DFT results

[LDA] intermetallic ZnIn2 in I4/mcm, (101)-oriented surface, t_film = 10.8 Å: DOS near EF (about ±0.2 eV) = 0.509 states/eV per atom
[WC] WC-type MoP, (11-20)-oriented surface, t_film = 4.8 Å (remark: doubtful): DOS near EF (about ±0.2 eV) = 0.400 states/eV per atom